DFT results

At the HSE06 hybrid DFT level, the Zr(Al)–Be(Al) center in w-aluminum nitride (remark: at or just beyond a band edge in HSE06) shows a transition level above valence band (-1/-2) of 5.89 eV and a transition level below conduction band (-1/-2) of -0.29 eV. At the r2SCAN meta-GGA level, a configurationally random alloy of ZrxGe1−xO2 (x = 0.975) in P2_1/c shows a mean nearest neighbour distances (Zr–O) of 2.16 Å and a mean nearest neighbour distances (Ge–O) of 2.09 Å. At the r2SCAN meta-GGA level, neutral V(Mn) in Mn3Ba2Sb2O2 in I4/mmm (2a position, fractional coordinates 0, 0, 0, manganese-rich environment) shows a formation energy of -0.18 eV. At the r2SCAN meta-GGA level, the (110) palladium diphosphide surface in C2/c (terminated by half a plane of P over Pd and, on the other side, terminated by half a plane of P over P and Pd) shows a mean surface energy of 1.40 J/m² and a mean tensile surface stress averaged over directions of 1.3 N/m. At the r2SCAN meta-GGA level, Ta3LaO9 in Pnma shows a nearest neighbours (Ta–O) of 1.95 Å and a nearest neighbours (La–O) of 2.46 Å. According to HSE06 hybrid DFT, the (11-20) strontium cyanate surface in R3c (terminated by O over O and Sr, from the bulk band edges) has an ionization energy of 6.16 eV. According to r2SCAN with HSE06 band edges, O(i) in zinc orthotitanate in P4_322 has a unpaired electrons (charge +2) of 2, a unpaired electrons (charge +1) of 1, a unpaired electrons (charge 0) of 0.00, a unpaired electrons (charge -1) of 1 and a unpaired electrons (charge -2) of 0.00. According to r2SCAN with HSE06 band edges, F(i) in Mg5B3O9F in Pnma has a unpaired electrons (charge +1) of 0.00, a unpaired electrons (charge 0) of 1 and a unpaired electrons (charge -1) of 0.00.